Cs$_2$CeSc$_2$Se$_6$ [No. 12] by r2SCAN+rVV10 -> hydrostatic pressure coefficient of the energy gap 14.5 meV/GPa, theoretical change in band gap per unit volumetric strain -0.49 eV, theoretical volume deformation potential of the minimum direct band gap -0.59 eV, bulk modulus of elasticity 33.9 GPa
FrHI4 [P-1] by r2SCAN+rVV10 -> mean net atomic charge of Fr from Bader analysis 0.84 e, mean net atomic charge of H from Bader analysis 0.02 e, mean net atomic charge of I from Bader analysis -0.22 e
Y$_3$MoO$_6$ [No. 148] by HSE06 -> theoretical E$_g$ 3.25 eV
Ba$_2$MnPt$_4$Ga$_3$ [No. 115] by r2SCAN -> largest spin magnetic moment in an atom-centered sphere 4.12 μ_B